Calculated properties

## ZrSn2Se4 [Pbam, #55]
r2SCAN+rVV10 results
magnetic moment: 0.0 μ_B/atom

## LaFeSi [P4/nmm]
r2SCAN+rVV10 results
magnetic moment: 0.0 μ_B/atom

## Ca2Pt7HgP3 [I-4m2, #119]
DFT-r2SCAN results
magnetic moment: 0.0 μ_B/atom

## Sm3NiSi2 [Pnma, #62]
DFT-r2SCAN results
remark: 4f moments left out; the magnetic order is undecided
magnetic moment: 0.2 μ_B/atom